Task: estimate the DFT-HSE06 result for an O vacancy with 2 H atoms added near the interface between HfSiO₄ and Si(001) (interface 1 (upper Si(001) against HfSiO₄) + 0.4 Å into a-HfSiO₄) (remark: one site in one model; its depth differs with its charge; not checked against measurements).
Answer: binding energy (positive if bound) relative to 2 separate atoms of interstitial H 7.6 Å into the amorphous HfSiO4 (Fermi level at the VBM of Si) 1.27 eV